Ag2HfSe3 (C2/m) by r2SCAN => calculated smallest valence-to-conduction band gap at the same k-point 1.092 eV
Sn3P4 (P-43m), -0.8% biaxial strain in the (111) plane by DD-RSH-CAM => calculated smallest valence-to-conduction band gap at the same k-point 1.390 eV, median optical transition energy E_med 4.133 eV
trigonal Rb2Li4UO6 (P-3m1) by MN12-SX => calculated smallest valence-to-conduction band gap at the same k-point 4.552 eV
AlTe2 (P-1) by HSE12s => calculated smallest valence-to-conduction band gap at the same k-point 0.921 eV